solid Al2(C12H18N2O2)(Me)4 (C12H18N2O2 has SMILES CC([O-])=CC(C)=NCCN=C(C)C=C(C)[O-]), molecular crystal, space group P-1, 1 formula unit per primitive cell
functional: PBE0-D4//rev-vdW-DF2
remark: the same calculation in rev-vdW-DF2 missed its lab check on differences between like compounds
static energy of sublimation ΔE_sub, phonons and molecular vibrations excluded: 141.4 kJ/mol
subl. enthalpy (298 K): 136.3 kJ/mol
DFT-D4 dispersion term in the electronic sublimation energy: 150.9 kJ/mol

outward diffusion of H at the Si-terminated CoSi2(111) surface, 2.0 H atoms/nm², from its most stable site 2.58 to 5.16 Å deep to that up to 2.58 Å deep
functional: RPBE on rescaled rev-vdW-DF2 geometries
remark: not checked against measurements; the thin clean slab is slightly more stable with its upper planes slid
Ea (overall, without ZPE): 0.21 eV

polar orthorhombic (Pca21) HfO₂ with Sc on 3.12% of the cation sites and F on 1.56% of the anion sites, stress-free, one quasi-random Hf31ScO63F cell, uniform polarization reversal through the tetragonal structure
functional: PBEsol
remark: the same calculation in r2SCAN+rVV10 missed its lab check; real films switch at far lower fields
forward intrinsic coercive field (maximum-slope estimate from the switching path): 18.6 MV/cm
backward intrinsic coercive field (maximum-slope estimate from the switching path): 17.6 MV/cm

SiH₃SiH₂ on the Sc/Si-terminated ScSi(010) surface (c < a < b setting)
functional: rev-vdW-DF2
total net Bader charge summed over the adsorbate atoms: -0.88 e
adsorption-induced work function shift Δφ for a surface area of 1.16 nm² per adsorbate: 0.64 eV
highest-frequency harmonic mode of the adsorbate: 2076 cm-1

the gas-phase dissociation SeF3⁺ → SeF2⁺ + F
functional: ωB97M-V//ωB97X-D3(BJ)
remark: not checked against measurements
energy change on dissociation at 0 K: 3.72 eV

AlMe2Cl adsorbed on InP(100)-(2×2), ending in P dimers with one H each, coverage 0.72 per nm², intact
functional: r2SCAN+rVV10
remark: at best metastable, as a reacted form is lower in r2SCAN+rVV10
surface distortion energy: 0.17 eV
adsorbate contribution to the deformation energy: 0.44 eV
ΔE_int of the deformed adsorbate and slab: -2.02 eV
nonlocal dispersion contribution to the adsorption energy: -0.33 eV

reaction AlH(AsH₃)(g) + e⁻ → AlH⁻(g) + AsH₃(g)
functional: PBE0-D3(BJ)//ωB97X-D3(BJ)
remark: not checked against measurements; the neutral has a lower form
thermodynamic threshold (T = 0 K): -0.04 eV

solid C12H24Si3 (SMILES C[Si](C)(C)C#C[Si](C)(C)C#C[Si](C)(C)C), molecular crystal, space group Fdd2, 2 formula units per primitive cell
functional: r2SCAN+rVV10//rev-vdW-DF2
remark: the same calculation in rev-vdW-DF2 missed its lab check on differences between like compounds
static energy of sublimation ΔE_sub, phonons and molecular vibrations excluded: 110.8 kJ/mol
sublimation enthalpy at 298 K from the static energy with a −2RT correction: 105.8 kJ/mol